amorphous In-Ga oxide (In:Ga = 1:5), O atom (bonded to 3 Ga at 1.89 to 2.03 Å), defect-free, quenched sample 4 / r2SCAN (remark: such values missed their lab check; a learned potential made the glass) / ¹⁷O quadrupolar coupling constant C_Q 5.74 MHz / quadrupolar asymmetry 0.10
amorphous GaZnO_x (Ga/Zn = 1/5), O atom (bonded to 3 Zn; to 4 Zn without the defect; 2.69 Å from the defect) at an O vacancy (charge 0; the missing O was bonded to 4 Zn; nearest metals Zn at 1.6 Å, Zn at 1.7 Å, Zn at 1.9 Å, Zn at 2.4 Å and Zn at 3.1 Å) / HSE06 on r²SCAN geometries (remark: such values missed their lab check; a learned potential made the glass) / ¹⁷O quadrupolar coupling constant C_Q 3.37 MHz
monoclinic HfO2 (space group P21/c), Sn on Hf's site next to Ti on Hf's site, charge +1, spin 1/2, about C1 symmetry, nucleus: O with 3 Hf at 2.03 to 2.15 Å, 2.72 Å from the atom with the most spin / HSE06 / isotropic hyperfine interaction with the oxygen-17 nucleus -6.88 MHz / A_dip(¹⁷O) (A∥ = A_iso + 2A_dip) -6.90 MHz / ¹⁷O quadrupole coupling constant 0.81 MHz / η_EFG 0.62 / net unpaired spin inside the atomic Voronoi polyhedron 0.038 electrons / site-projected net spin of s character (PAW sphere) 0.001 electrons
GaAl3P4 (space group P-43m, cubic), iridium substituting for gallium (Ir_Ga), an ordered alloy / HSE06 / nearest-neighbor Ir-P distance (charge state -1) 2.33 Å / Ir displacement from the ideal lattice site, charge state -1 0.00 Å
wurtzite ZnO(10-10) surface, hydroxylated to 3.0 terminal OH nm⁻² and 3.0 bridging OH nm⁻², with 3.0 H2O nm⁻², reaction O-H* + GaMe3 → O-GaMe2* + CH4 (first ligand exchange), 1.34 nm² cell / transition-state theory on ωB97M-V//r²SCAN+rVV10 (remark: r2SCAN+rVV10 missed its lab check on barriers) / lg(k/s⁻¹), adsorbed state → TS, at 300 °C 6.3 / lg(k/s⁻¹), adsorbed state → TS, at 400 °C 7.3
(001)-oriented m-HfO2 (P21/c) between two platinum (110) electrodes shorted to each other, 8 cation planes thick, clamped to the polar phase's lattice, twofold axis a along the polar phase's long axis, fcc Pt strained to fit the film, abrupt single-domain model, planes counted from an interface, mean of both sides / r²SCAN+rVV10 (remark: not checked against measurements; the electrode is strained by up to 6.2%; an electrode reconstructed) / plane-resolved DOS at E = E_F in cation plane no. 1 0.041 per eV per cation / plane-resolved DOS at E = E_F in cation plane no. 2 0.0020 per eV per cation / plane-resolved DOS at E = E_F in cation plane no. 3 0.00014 per eV per cation / plane-resolved DOS at E = E_F in cation plane no. 4 9.7e-06 per eV per cation
formation of SiH3* and iPr-amd* from SiH3N(C(CH3)(NCH(CH3)2))(CH(CH3)2)* on the CoSi2(110) surface terminated by Co and Si atoms, iPr-amd: N,N'-diisopropylacetamidinate / RPBE//rev-vdW-DF2 (remark: the path may rise further; it probably has a faster way to split; only an estimate, as no saddle converged) / E_TS − E(gas-phase reactant) 1.52 eV
V2AlC (space group P63/mmc), B trapped at a vacancy of C, B next to 6 V, including the vacancy's formation, B taken from B2H6 with release of H2, removed C referred to the pure element / r²SCAN+rVV10 on rescaled r²SCAN geometries (remark: not checked against measurements) / heat of solution without zero-point correction 0.82 eV / heat of solution with the ZPE correction calculated in r2SCAN 0.51 eV
Y at the Cu(111)/Ta2N(0001) coincidence interface (trigonal Ta2N, Ta-terminated), one solute atom per 0.72 nm², matched at 13:9 surface cells, rotated by 13.9°, Ta2N strained by -1.2% and -1.2% / RPBE (remark: the same calculation in r2SCAN missed its lab check; an idealized interface, with no sites tried inside the Ta2N; the conductor would break within itself first) / Rice-Wang change in cleavage work per impurity atom (negative when embrittling), impurity left on the Ta2N side of the cleaved interface -0.58 eV
near-interface Ga dangling bond backed by three As, Al2O3 on In0.5Ga0.5As(110), 0.8 Å into the In0.5Ga0.5As from interface 2, the lower (110) face of In0.5Ga0.5As against Al2O3, total charge 0, reaction: Ga• + HF → Ga-F + H / r2SCAN (remark: one path at one site in one model; the released atom ends up bonded, not free; only H's modes are counted; not checked against measurements) / ZPE(TS) − ZPE(initial state), H isotope -0.156 eV / zero-point energy contribution to the forward reaction barrier for deuterium -0.110 eV / ΔE_ZPE,rev (H) -0.089 eV / ZPVE correction to the reverse reaction barrier with D -0.063 eV / zero-point energy correction to the reaction energy, with hydrogen -0.067 eV / zero-point vibrational energy (ZPVE) correction to the energy of reaction, deuterium case -0.047 eV
w-AlN, calcium–carbon complex (Ca_Al–C_N), charge +1, spin 1/2, about Cs symmetry, nucleus: N with 4 Al at 1.85 to 1.90 Å, 2.82 Å from the atom with the most spin, mean of 2 alike / HSE06 (remark: this charge is never the stable one) / isotropic hyperfine parameter A_iso of ¹⁴N 3.40 MHz / nitrogen-14 anisotropic hyperfine parameter (A∥ − a)/2 3.43 MHz / ¹⁴N quadrupole coupling constant e²qQ/h 0.14 MHz / η_EFG 0.51 / net unpaired spin inside the atomic Voronoi polyhedron 0.059 electrons / site-projected net spin of s character (PAW sphere) 0.002 electrons
Cl-doped GaN (P63mc, 2.78% of N sites substituted, 1.2×10²¹ cm⁻³), periodic array of neutral dopants, at the undoped r2SCAN lattice, no spin-orbit coupling / HSE06 on r²SCAN geometries (remark: not checked against measurements; the Fermi level is uncertain) / Fermi level relative to the conduction band minimum 1.826 eV
the reaction Sc(N(CH3)2)3* → Sc(N(CH3)2)2* + N(CH3)2* on Al/Sc-terminated Al3Sc(111) precovered with 6.9 CH3 per nm², 2.03 nm² cell / RPBE//rev-vdW-DF2 (remark: getting through the layer probably has a higher barrier; the reactant is unbound in this method, so this means little) / activation barrier relative to the adsorbed reactant 2.30 eV
coherent epitaxial Si0.5Ge0.5 film on Si(001), Si atom (bonded to 2 Si at 2.33 Å and 2 Ge at 2.38 to 2.39 Å; 2.7 Å from the defect's centre; 7.8 Å into the Si0.5Ge0.5 from the interface) at interstitial H (charge -1; 7.5 Å into the Si0.5Ge0.5 from the interface) in a stack / HSE06 ΔSCF (remark: atoms' shifts narrowly missed their lab check; one small model of the interface; the frozen core made Si's shifts 12% too large in test molecules) / ΔBE(Si 2p) vs. the interior average of defect-free Si0.5Ge0.5 -0.44 eV
V_O defect in amorphous Ga-Sn-Zn oxide, Ga/Sn/Zn = 1/2/4, Fermi level at the conduction band minimum, against ½O2 / DD-PBE0 (remark: a learned potential made the glass; not checked against measurements) / standard deviation of the defect formation energy across sites (q = +2) 0.89 eV
bond-breaking step that turns adsorbed CH2N into adsorbed HCN plus hydrogen adatom on Si/Ti-terminated Ti5Si3(0001) / rev-vdW-DF2 (remark: not checked against measurements; the program warned about an electronic state) / surface reaction energy ΔE, each adsorbate in its own cell -1.67 eV
bare Ge(100) showing the p(2×2) buckled-dimer structure, reaction AlCl3 → AlCl2* + Cl* (dissociative adsorption), 1.28 nm² cell / transition-state theory on HSE06-D3(BJ)//r²SCAN+rVV10 (remark: r2SCAN+rVV10 missed its lab check on barriers; the saddle may be that of another motion) / lg(k/s⁻¹), adsorbed state → TS, at 100 °C 6.0 / lg(k/s⁻¹), adsorbed state → TS, at 200 °C 7.4 / lg(k/s⁻¹), adsorbed state → TS, at 300 °C 8.4 / lg(k/s⁻¹), adsorbed state → TS, at 400 °C 9.0
amorphous InGaO_x (In/Ga = 1/1), O atom (neighbours Ga at 1.87 Å (which has 4 O), Ga at 1.99 Å (5 O), In at 2.06 Å (4 O); 3.91 Å from the defect) at an O vacancy (charge 0; the missing O was bonded to 3 Ga; nearest metals Ga at 1.4 Å, Ga at 1.9 Å, Ga at 2.3 Å, In at 3.4 Å and Ga at 3.7 Å) / r2SCAN (remark: not checked against measurements; a learned potential made the glass; with the core hole its sign may differ) / ΔE_B(O 1s, initial state) with respect to the pristine-film O average -0.36 eV / defect-induced initial-state shift in the O 1s binding energy of the same atom -0.68 eV
InAl3As4 (space group P-43m, cubic), palladium substituting for indium (Pd_In), an ordered alloy / r²SCAN with HSE06 band edges (remark: such peaks were too low in GaN) / peak photon energy emitted if electron capture by the 0 charge state is radiative 1.03 eV
B-substituted InGaZnO4 (R3m, 11.1% of the Zn sublattice, 1.4×10²¹ cm⁻³), crystal with Ga and Zn in separate layers, periodic array of neutral dopants, at the undoped r2SCAN lattice, site symmetry m, no spin-orbit coupling / TASK on r²SCAN geometries (remark: not checked against measurements; another form is close in energy, and other methods may prefer it) / E_F relative to the CB edge (undoped host, equal number of excess electrons, jellium countercharge) 1.262 eV
gaseous TaCl5(AsH3), name: (arsine)pentachlorotantalum / G0W0@ωB97X-D3(BJ)//ωB97X-D3(BJ) (remark: not checked against measurements) / ionization energy of occupied level 7, counted from the highest, degenerate levels grouped 14.0 eV / ionization energy of occupied level 8, counted from the highest, degenerate levels grouped 14.7 eV / ionization energy of occupied level 9, counted from the highest, degenerate levels grouped 14.8 eV / ionization energy of occupied level 10, counted from the highest, degenerate levels grouped 22.2 eV / ionization energy of occupied level 11, counted from the highest, degenerate levels grouped 24.6 eV / ionization energy of occupied level 12, counted from the highest, degenerate levels grouped 25.4 eV
amorphous In-Ga-Zn-O (In:Ga:Zn = 2:1:2), O atom (bonded to 2 In and 2 Zn; 3.51 Å from the defect) at an O vacancy (charge 0; the missing O was bonded to 3 In and 1 Zn; nearest metals In at 1.7 Å, Zn at 1.8 Å, In at 2.1 Å, In at 2.6 Å and Zn at 3.5 Å) / LAK on r²SCAN geometries (remark: such values missed their lab check; a learned potential made the glass) / ¹⁷O quadrupolar coupling constant C_Q 1.40 MHz
Al (space group Fm-3m, cubic), fluorine atoms randomly occupying aluminum lattice sites, 12.0 per 100 lattice sites / PBEsol (remark: the lattice partly rebuilt itself on relaxing) / root-mean-square displacement of atoms from their ideal lattice positions 0.58 Å / largest principal strain against the perfect crystal at equal volume, in any cell, uncertain by up to 2 points 1.0 %
Nb(110) (clean surface), ordered monolayer of the thiol C18H38S (R-SH → RS* + ½ H2, R = octadecyl), 4.34 molecules per nm², 1 per cell / BEEF-vdW on rev-vdW-DF2 geometries (remark: this kind of calculation missed its lab check; such changes were mostly too negative) / work function change upon coating -2.01 eV